Calculated properties

transition-state theory with Eckart tunneling on PW6B95-D3(BJ)//ωB97X-D3(BJ) run on exchange reaction GeH4(g) + Al(CH3)3(g) → GeH3CH3(g) + AlH(CH3)2(g) (remark: not checked against measurements) finished: log10 of the rate constant in cm³ molecule⁻¹ s⁻¹ (100 °C, high-pressure limit) = -28.8, log10 of the rate constant in cm³ molecule⁻¹ s⁻¹ (200 °C, high-pressure limit) = -25.5, log10 of the rate constant in cm³ molecule⁻¹ s⁻¹ (300 °C, high-pressure limit) = -23.4, log10 of the rate constant in cm³ molecule⁻¹ s⁻¹ (400 °C, high-pressure limit) = -21.8
transition-state theory with Eckart tunneling on ωB97M-V//ωB97X-D3(BJ) run on the gas-phase ligand exchange TiF4 + Al(C2H5)3 → Ti(C2H5)F3 + Al(C2H5)2F (remark: not checked against measurements; overstated, as the saddle lies below the reactants) finished: log10 of the rate constant in cm³ molecule⁻¹ s⁻¹ (100 °C, high-pressure limit) = -9.5, log10 of the rate constant in cm³ molecule⁻¹ s⁻¹ (200 °C, high-pressure limit) = -9.6, log10 of the rate constant in cm³ molecule⁻¹ s⁻¹ (300 °C, high-pressure limit) = -10.2, log10 of the rate constant in cm³ molecule⁻¹ s⁻¹ (400 °C, high-pressure limit) = -10.7
transition-state theory with Eckart tunneling on r2SCAN-D4//ωB97X-D3(BJ) run on the gas-phase ligand exchange AlF3 + Si2H6 → AlHF2 + SiH3SiH2F (remark: not checked against measurements) finished: log10 of the rate constant in cm³ molecule⁻¹ s⁻¹ (100 °C, high-pressure limit) = -17.6, log10 of the rate constant in cm³ molecule⁻¹ s⁻¹ (200 °C, high-pressure limit) = -16.7, log10 of the rate constant in cm³ molecule⁻¹ s⁻¹ (300 °C, high-pressure limit) = -16.2, log10 of the rate constant in cm³ molecule⁻¹ s⁻¹ (400 °C, high-pressure limit) = -15.8
transition-state theory with Eckart tunneling on CCSD(T)//ωB97X-D3(BJ) run on exchange reaction SiHCl3(g) + AlI3(g) → SiCl3I(g) + AlHI2(g) (remark: not checked against measurements; its basis overbinds saddles with such heavy atoms, so the barrier is probably too low) finished: log10 of the rate constant in cm³ molecule⁻¹ s⁻¹ (100 °C, high-pressure limit) = -28.9, log10 of the rate constant in cm³ molecule⁻¹ s⁻¹ (200 °C, high-pressure limit) = -26.1, log10 of the rate constant in cm³ molecule⁻¹ s⁻¹ (300 °C, high-pressure limit) = -24.2, log10 of the rate constant in cm³ molecule⁻¹ s⁻¹ (400 °C, high-pressure limit) = -22.9
transition-state theory with Eckart tunneling on PW6B95-D3(BJ)//ωB97X-D3(BJ) run on gas-phase reaction HfCp2Cl2 + SiH3NHSiH3 → Hf(N(SiH3)2)Cp2Cl + HCl, second reactant: a molecular model of an imide bridge; surface modeled: silicon nitride (remark: not checked against measurements) finished: log10 of the rate constant in cm³ molecule⁻¹ s⁻¹ (100 °C, high-pressure limit) = -25.5, log10 of the rate constant in cm³ molecule⁻¹ s⁻¹ (200 °C, high-pressure limit) = -23.6, log10 of the rate constant in cm³ molecule⁻¹ s⁻¹ (300 °C, high-pressure limit) = -22.4, log10 of the rate constant in cm³ molecule⁻¹ s⁻¹ (400 °C, high-pressure limit) = -21.4
transition-state theory with Eckart tunneling on PBE0-D3(BJ)//ωB97X-D3(BJ) run on gas-phase reaction HfCl4 + cyclo[NHSiH2NHSiH2] → Hf(cyclo[NSiH2NHSiH2])Cl3 + HCl, second reactant: a molecular model of a silazane ring of two Si; surface modeled: silicon nitride (remark: not checked against measurements; a structure keeps a stray imaginary mode) finished: log10 of the rate constant in cm³ molecule⁻¹ s⁻¹ (100 °C, high-pressure limit) = -20.0, log10 of the rate constant in cm³ molecule⁻¹ s⁻¹ (200 °C, high-pressure limit) = -18.8, log10 of the rate constant in cm³ molecule⁻¹ s⁻¹ (300 °C, high-pressure limit) = -18.1, log10 of the rate constant in cm³ molecule⁻¹ s⁻¹ (400 °C, high-pressure limit) = -17.5
transition-state theory with Eckart tunneling on PW6B95-D3(BJ)//ωB97X-D3(BJ) run on the gas-phase ligand exchange SiH(N(CH3)2)3 + AlH3 → SiH2(N(CH3)2)2 + AlH2(N(CH3)2) (remark: not checked against measurements; overstated, as the saddle lies below the reactants) finished: log10 of the rate constant in cm³ molecule⁻¹ s⁻¹ (100 °C, high-pressure limit) = -9.4, log10 of the rate constant in cm³ molecule⁻¹ s⁻¹ (200 °C, high-pressure limit) = -9.3, log10 of the rate constant in cm³ molecule⁻¹ s⁻¹ (300 °C, high-pressure limit) = -9.5, log10 of the rate constant in cm³ molecule⁻¹ s⁻¹ (400 °C, high-pressure limit) = -10.0
transition-state theory with Eckart tunneling on r2SCAN-D4//ωB97X-D3(BJ) run on the gas-phase ligand exchange BCl3 + AlH(CH3)2 → BHCl2 + Al(CH3)2Cl (remark: not checked against measurements; in ωB97M-V at 300 °C it's limited by collisions, so only an upper bound; overstated, as the saddle lies below the reactants) finished: log10 of the rate constant in cm³ molecule⁻¹ s⁻¹ (100 °C, high-pressure limit) = -9.5, log10 of the rate constant in cm³ molecule⁻¹ s⁻¹ (200 °C, high-pressure limit) = -9.4, log10 of the rate constant in cm³ molecule⁻¹ s⁻¹ (300 °C, high-pressure limit) = -9.4, log10 of the rate constant in cm³ molecule⁻¹ s⁻¹ (400 °C, high-pressure limit) = -9.3
transition-state theory with Eckart tunneling on ωB97M-V//ωB97X-D3(BJ) run on the gas-phase insertion SnCl4 + SiCl2 → Sn(SiCl3)Cl3 (remark: this method missed its lab check on rates; overstated, as the saddle lies below the reactants; may be far slower at low pressure) finished: log10 of the rate constant in cm³ molecule⁻¹ s⁻¹ (100 °C, high-pressure limit) = -15.2, log10 of the rate constant in cm³ molecule⁻¹ s⁻¹ (200 °C, high-pressure limit) = -15.1, log10 of the rate constant in cm³ molecule⁻¹ s⁻¹ (300 °C, high-pressure limit) = -15.0, log10 of the rate constant in cm³ molecule⁻¹ s⁻¹ (400 °C, high-pressure limit) = -14.9
transition-state theory with Eckart tunneling on PBE0-D3(BJ)//ωB97X-D3(BJ) run on gas-phase reaction SiCl3(CH2CH2CH3) + Si(OOH)(OSiH3)3 → Si(OSiH3)3(OOSiCl2(CH2CH2CH3)) + HCl, second reactant: a molecular model of a hydroperoxide; surface modeled: silica (remark: not checked against measurements) finished: log10 of the rate constant in cm³ molecule⁻¹ s⁻¹ (100 °C, high-pressure limit) = -28.5, log10 of the rate constant in cm³ molecule⁻¹ s⁻¹ (200 °C, high-pressure limit) = -26.2, log10 of the rate constant in cm³ molecule⁻¹ s⁻¹ (300 °C, high-pressure limit) = -24.7, log10 of the rate constant in cm³ molecule⁻¹ s⁻¹ (400 °C, high-pressure limit) = -23.6
transition-state theory with Eckart tunneling on r2SCAN-D4//ωB97X-D3(BJ) run on gas-phase reaction HfI4 + Si(OH)2(OSiH3)2 → Hf(OSi(OH)(OSiH3)2)I3 + HI, second reactant: a molecular model of a geminal silanol; surface modeled: silica (remark: not checked against measurements; another of the model's groups binds in the highest saddle, which may lie too low; overstated, as the saddle lies below the reactants) finished: log10 of the rate constant in cm³ molecule⁻¹ s⁻¹ (100 °C, high-pressure limit) = -15.7, log10 of the rate constant in cm³ molecule⁻¹ s⁻¹ (200 °C, high-pressure limit) = -16.0, log10 of the rate constant in cm³ molecule⁻¹ s⁻¹ (300 °C, high-pressure limit) = -16.2, log10 of the rate constant in cm³ molecule⁻¹ s⁻¹ (400 °C, high-pressure limit) = -16.2
transition-state theory with Eckart tunneling on PW6B95-D3(BJ)//ωB97X-D3(BJ) run on exchange reaction MoO2Cl2(g) + SiH2I2(g) → MoO2ClI(g) + SiH2ClI(g) (remark: not checked against measurements) finished: log10 of the rate constant in cm³ molecule⁻¹ s⁻¹ (100 °C, high-pressure limit) = -27.3, log10 of the rate constant in cm³ molecule⁻¹ s⁻¹ (200 °C, high-pressure limit) = -24.8, log10 of the rate constant in cm³ molecule⁻¹ s⁻¹ (300 °C, high-pressure limit) = -23.1, log10 of the rate constant in cm³ molecule⁻¹ s⁻¹ (400 °C, high-pressure limit) = -21.9
transition-state theory with Eckart tunneling on r2SCAN-D4//ωB97X-D3(BJ) run on exchange reaction RuCl4(g) + BH3(g) → RuHCl3(g) + BH2Cl(g) (remark: not checked against measurements; in ωB97M-V at 300 °C it's limited by collisions, so only an upper bound; a ground state's spin is unsure; overstated, as the saddle lies below the reactants) finished: log10 of the rate constant in cm³ molecule⁻¹ s⁻¹ (100 °C, high-pressure limit) = -9.2, log10 of the rate constant in cm³ molecule⁻¹ s⁻¹ (200 °C, high-pressure limit) = -9.2, log10 of the rate constant in cm³ molecule⁻¹ s⁻¹ (300 °C, high-pressure limit) = -9.1, log10 of the rate constant in cm³ molecule⁻¹ s⁻¹ (400 °C, high-pressure limit) = -9.1
transition-state theory with Eckart tunneling on r2SCAN-D4//ωB97X-D3(BJ) run on gas-phase reaction Si(OCH3)3(CH2CH2CH3) + SiH3OH → Si(OCH3)2(OSiH3)(CH2CH2CH3) + CH3OH, second reactant: a molecular model of a lone silanol, in its smallest model; surface modeled: silica (remark: not checked against measurements) finished: log10 of the rate constant in cm³ molecule⁻¹ s⁻¹ (100 °C, high-pressure limit) = -25.7, log10 of the rate constant in cm³ molecule⁻¹ s⁻¹ (200 °C, high-pressure limit) = -23.7, log10 of the rate constant in cm³ molecule⁻¹ s⁻¹ (300 °C, high-pressure limit) = -22.3, log10 of the rate constant in cm³ molecule⁻¹ s⁻¹ (400 °C, high-pressure limit) = -21.3
transition-state theory with Eckart tunneling on PBE0-D3(BJ)//ωB97X-D3(BJ) run on gas-phase reaction Si(OCH3)3(CH2CH2CH3) + Si(NH2)4 → Si(NH2)3(NHSi(OCH3)2(CH2CH2CH3)) + CH3OH, second reactant: a molecular model of an amino group; surface modeled: silicon nitride (remark: not checked against measurements) finished: log10 of the rate constant in cm³ molecule⁻¹ s⁻¹ (100 °C, high-pressure limit) = -30.4, log10 of the rate constant in cm³ molecule⁻¹ s⁻¹ (200 °C, high-pressure limit) = -27.5, log10 of the rate constant in cm³ molecule⁻¹ s⁻¹ (300 °C, high-pressure limit) = -25.6, log10 of the rate constant in cm³ molecule⁻¹ s⁻¹ (400 °C, high-pressure limit) = -24.2
transition-state theory with Eckart tunneling on CCSD(T)//ωB97X-D3(BJ) run on vapor-phase H2O addition to WOCl4 producing W(OH)2Cl4 (remark: not checked against measurements; may be far slower at low pressure; its basis overbinds saddles with such heavy atoms, so the barrier is probably too low) finished: log10 of the rate constant in cm³ molecule⁻¹ s⁻¹ (100 °C, high-pressure limit) = -26.8, log10 of the rate constant in cm³ molecule⁻¹ s⁻¹ (200 °C, high-pressure limit) = -24.1, log10 of the rate constant in cm³ molecule⁻¹ s⁻¹ (300 °C, high-pressure limit) = -22.2, log10 of the rate constant in cm³ molecule⁻¹ s⁻¹ (400 °C, high-pressure limit) = -20.8
transition-state theory with Eckart tunneling on PBE0-D3(BJ)//ωB97X-D3(BJ) run on vapor-phase conversion of Ni(PF3)3 into NiHCl(PF3)3 via HCl oxidative addition (remark: the same calculation in ωB97M-V missed its lab check on rates; may be far slower at low pressure) finished: log10 of the rate constant in cm³ molecule⁻¹ s⁻¹ (100 °C, high-pressure limit) = -14.1, log10 of the rate constant in cm³ molecule⁻¹ s⁻¹ (200 °C, high-pressure limit) = -14.0, log10 of the rate constant in cm³ molecule⁻¹ s⁻¹ (300 °C, high-pressure limit) = -13.9, log10 of the rate constant in cm³ molecule⁻¹ s⁻¹ (400 °C, high-pressure limit) = -13.8
transition-state theory with Eckart tunneling on r2SCAN-D4//ωB97X-D3(BJ) run on the gas-phase silylation Nb(N(CH3)2)5 + SiH4 → Nb(N(CH3)2)4(SiH3) + HN(CH3)2 (remark: not checked against measurements) finished: log10 of the rate constant in cm³ molecule⁻¹ s⁻¹ (100 °C, high-pressure limit) = -29.2, log10 of the rate constant in cm³ molecule⁻¹ s⁻¹ (200 °C, high-pressure limit) = -26.0, log10 of the rate constant in cm³ molecule⁻¹ s⁻¹ (300 °C, high-pressure limit) = -23.8, log10 of the rate constant in cm³ molecule⁻¹ s⁻¹ (400 °C, high-pressure limit) = -22.3
transition-state theory with Eckart tunneling on r2SCAN-D4//ωB97X-D3(BJ) run on gas-phase ligand exchange Ru(CH3)Cp(CO)2 + Si2H6 → RuHCp(CO)2 + CH3SiH2SiH3 (remark: not checked against measurements; part of the path wasn't followed, so the barrier may be higher) finished: log10 of the rate constant in cm³ molecule⁻¹ s⁻¹ (100 °C, high-pressure limit) = -39.3, log10 of the rate constant in cm³ molecule⁻¹ s⁻¹ (200 °C, high-pressure limit) = -34.2, log10 of the rate constant in cm³ molecule⁻¹ s⁻¹ (300 °C, high-pressure limit) = -30.8, log10 of the rate constant in cm³ molecule⁻¹ s⁻¹ (400 °C, high-pressure limit) = -28.4
transition-state theory with Eckart tunneling on r2SCAN-D4//ωB97X-D3(BJ) run on the gas-phase reaction WF6 + SiCl(OSiH3)3 → WClF5 + SiF(OSiH3)3, second reactant: a molecular model of a chloride; surface modeled: silica (remark: not checked against measurements) finished: log10 of the rate constant in cm³ molecule⁻¹ s⁻¹ (100 °C, high-pressure limit) = -33.3, log10 of the rate constant in cm³ molecule⁻¹ s⁻¹ (200 °C, high-pressure limit) = -29.7, log10 of the rate constant in cm³ molecule⁻¹ s⁻¹ (300 °C, high-pressure limit) = -27.4, log10 of the rate constant in cm³ molecule⁻¹ s⁻¹ (400 °C, high-pressure limit) = -25.7
transition-state theory with Eckart tunneling on ωB97M-V//ωB97X-D3(BJ) run on the gas-phase oxygen transfer MoOF4 + CO → MoF4 + CO2 (remark: this method missed its lab check on rates; spin-contaminated; part of the path wasn't followed, so the barrier may be higher; needs a change of spin, so may be far slower) finished: log10 of the rate constant in cm³ molecule⁻¹ s⁻¹ (100 °C, singlet path, high-pressure limit) = -40.8, log10 of the rate constant in cm³ molecule⁻¹ s⁻¹ (200 °C, singlet path, high-pressure limit) = -34.8, log10 of the rate constant in cm³ molecule⁻¹ s⁻¹ (300 °C, singlet path, high-pressure limit) = -30.9, log10 of the rate constant in cm³ molecule⁻¹ s⁻¹ (400 °C, singlet path, high-pressure limit) = -28.1
transition-state theory with Eckart tunneling on PW6B95-D3(BJ)//ωB97X-D3(BJ) run on the gas-phase protolysis Al(CH3)2Cl + HI → Al(CH3)2I + HCl (remark: the same calculation in ωB97M-V missed its lab check on rates) finished: log10 of the rate constant in cm³ molecule⁻¹ s⁻¹ (100 °C, high-pressure limit) = -13.1, log10 of the rate constant in cm³ molecule⁻¹ s⁻¹ (200 °C, high-pressure limit) = -13.1, log10 of the rate constant in cm³ molecule⁻¹ s⁻¹ (300 °C, high-pressure limit) = -13.1, log10 of the rate constant in cm³ molecule⁻¹ s⁻¹ (400 °C, high-pressure limit) = -13.1
transition-state theory with Eckart tunneling on PBE0-D3(BJ)//ωB97X-D3(BJ) run on the gas-phase oxidative addition RhH(CO)3 + NH3 → RhH2(NH2)(CO)3 (remark: the same calculation in ωB97M-V missed its lab check on rates; may be far slower at low pressure) finished: log10 of the rate constant in cm³ molecule⁻¹ s⁻¹ (100 °C, high-pressure limit) = -34.4, log10 of the rate constant in cm³ molecule⁻¹ s⁻¹ (200 °C, high-pressure limit) = -29.9, log10 of the rate constant in cm³ molecule⁻¹ s⁻¹ (300 °C, high-pressure limit) = -27.0, log10 of the rate constant in cm³ molecule⁻¹ s⁻¹ (400 °C, high-pressure limit) = -24.8
transition-state theory with Eckart tunneling on PW6B95-D3(BJ)//ωB97X-D3(BJ) run on gas-phase protolysis Ru(C2H5)Cp(CO)2 + HI → RuCpI(CO)2 + C2H6 (remark: the same calculation in ωB97M-V missed its lab check on rates) finished: log10 of the rate constant in cm³ molecule⁻¹ s⁻¹ (100 °C, high-pressure limit) = -22.1, log10 of the rate constant in cm³ molecule⁻¹ s⁻¹ (200 °C, high-pressure limit) = -20.4, log10 of the rate constant in cm³ molecule⁻¹ s⁻¹ (300 °C, high-pressure limit) = -19.3, log10 of the rate constant in cm³ molecule⁻¹ s⁻¹ (400 °C, high-pressure limit) = -18.4